Simulation summary

According to DFT (r2SCAN), MgCd2S2Se (Imm2) has a static dielectric constant of 8.2.